First-principles data

| Compound | Space group | System | Functional | Remark | Defect formation enthalpy ΔHf [eV] |
|---|---|---|---|---|---|
| CuSnBi | F-43m | neutral Cu vacancy, 24-atom cell, from the pure elements | PET-OMAD-S (machine-learned potential) | - | -0.18 |
| In5Pt | I4/mcm, no. 140 | neutral platinum monovacancy, 24-atom supercell, Pt-rich conditions | PET-OMAD-S (machine-learned potential) | - | 1.65 |
| O9ScSr3Ta2 | P-3m1, no. 164 | neutral scandium on the strontium site (site 1 of 2), 30-atom supercell, elemental reference states | PET-OMat-S (machine-learned potential) | - | 3.01 |
| Ga2Ir2Ta2Zr | R-3m, no. 166 | neutral iridium monovacancy, 28-atom supercell, elemental reference states | DFT-r2SCAN | - | 4.93 |
| HfN7Zr6 | C2/m, no. 12 | neutral nitrogen monovacancy (site 2 of 4), 28-atom supercell, elemental reference states | PET-OMAD-S (machine-learned potential) | - | 3.30 |
| ReS8VW2 | Pmm2, no. 25 | neutral sulfur self-interstitial, 24-atom supercell, elemental reference states | rVV10 | doubtful: the cells may differ in a second way, such as a distortion that only some of them made, so their differences needn't come from the stated change | 2.48 |
| CaAuAs | P63mc | neutral As-on-Au antisite, 24-atom cell, from the pure elements | SCAN+rVV10 | doubtful | 1.78 |
| In2MnZr6 | P-62m, no. 189 | neutral indium monovacancy, 27-atom supercell, elemental reference states | DFT-HSE06 | doubtful: it includes the strain energy of another functional's geometry | 3.10 |
| AgAuCu2 | Pmmm, no. 47 | neutral silver on the copper site, 32-atom supercell, elemental reference states | DFT (LDA) | doubtful: it includes the strain energy of another functional's geometry | -0.19 |
| Ga4Se3S | C2/m | neutral Se-on-Ga antisite (site 4 of 4), 32-atom cell, from the pure elements | rVV10 | - | 2.44 |
| Cu8Sn | I4/mmm, no. 139 | neutral tin on the copper site (next to 10 Cu and 2 Sn), 27-atom supercell, Cu-rich conditions | MACE-MPA-0 (machine-learned potential) | - | 0.79 |
| Bi2PdZr6 | P31m, no. 157 | neutral zirconium monovacancy (14-fold site), 27-atom supercell, elemental reference states | DFT-r2SCAN | - | 2.48 |
| SrCaGaSi | Amm2 | neutral Si-on-Ga antisite, 28-atom cell, from the pure elements | DFT-PBEsol | - | -0.14 |
| Al3In4Sb7 | Imm2, no. 44 | neutral indium monovacancy (site 1 of 2), 28-atom supercell, elemental reference states | PET-MAD-S 1.6 (machine-learned potential) | - | 2.90 |
| LaV2Si2C | P4/mmm | neutral V vacancy, 24-atom cell, from the pure elements | optB86b-vdW | doubtful: it includes the strain energy of another functional's geometry | 3.76 |
| Fe3Ni7Pt2 | P4/mmm, no. 123 | neutral platinum on the nickel site (next to 4 Fe, 4 Ni and 4 Pt), 48-atom supercell, elemental reference states | PET-OMat-S (machine-learned potential) | - | 0.01 |
| CMoN3Ti7 | Cm, no. 8 | neutral titanium monovacancy (site 6 of 7), 36-atom supercell, elemental reference states | PET-OMat-S (machine-learned potential) | - | 3.62 |
| Fr2PtTe2 | Immm, no. 71 | neutral platinum monovacancy, 35-atom supercell, elemental reference states | DFT (LDA) | doubtful: it includes the strain energy of another functional's geometry | 1.98 |
| MgSc2ZrO | P4/mmm | neutral Zr vacancy, 40-atom cell, from the pure elements | DFT-PBEsol | - | 1.62 |
| CdHgSe3Zn | P3m1, no. 156 | neutral mercury monovacancy (site 1 of 2), 36-atom supercell, elemental reference states | DFT-r2SCAN | - | 2.16 |
| Ba2Ti5O9 | P4/mmm | neutral H interstitial, 32-atom cell, from the pure elements | DFT-HSE06 | doubtful: it includes the strain energy of another functional's geometry | -0.82 |
| Al16Ir7Ti6 | Fm-3m, no. 225 | neutral iridium monovacancy (site 1 of 2), 29-atom supercell, elemental reference states | DFT (LDA) | doubtful: it includes the strain energy of another functional's geometry | 3.02 |
| Al6CoNi4Rh | Pmm2, no. 25 | neutral nickel monovacancy (site 2 of 4), 24-atom supercell, elemental reference states | DFT-HSE06 | doubtful: it includes the strain energy of another functional's geometry | 1.04 |
| Nb2VMo | F-43m | neutral Mo-on-Nb antisite (next to 4 Mo and 4 Nb), 32-atom cell, from the pure elements | vdW-DF-C09 | doubtful: it includes the strain energy of another functional's geometry | -0.21 |
| Ga5InP6 | R3, no. 146 | neutral phosphorus self-interstitial, 24-atom supercell, elemental reference states | TM | doubtful: it includes the strain energy of another functional's geometry | 2.58 |
| Ca2RuZn3 | R-3m, no. 166 | neutral calcium on the ruthenium site, 24-atom supercell, elemental reference states | DFT-r2SCAN | - | 1.99 |
| Ba8Bi5Te | I-4, no. 82 | neutral tellurium on the bismuth site (site 2 of 2), 28-atom supercell, elemental reference states | DFT-HSE06 | doubtful: it includes the strain energy of another functional's geometry | -2.34 |
| CuZnCr4S8 | I-4m2 | neutral Cu interstitial, 28-atom cell, from the pure elements | DFT-r2SCAN | - | 0.43 |
| GaPtSc | P-6m2, no. 187 | neutral interstitial boron, 36-atom supercell, elemental reference states | DFT-HSE06 | doubtful: it includes the strain energy of another functional's geometry | -0.29 |
| Ba4ScNb3O12 | Im-3m | neutral Ba vacancy, 40-atom cell, from the pure elements | DFT-r2SCAN | - | 3.37 |
| HfNi4Si4Ti3 | P-43m, no. 215 | neutral titanium monovacancy, 24-atom supercell, elemental reference states | vdW-DF-C09 | doubtful: it includes the strain energy of another functional's geometry | 5.25 |
| As4Ca2Ni3Pd | P-4m2, no. 115 | neutral calcium monovacancy, 30-atom supercell, elemental reference states | SevenNet-l3i5 (machine-learned potential) | - | 2.97 |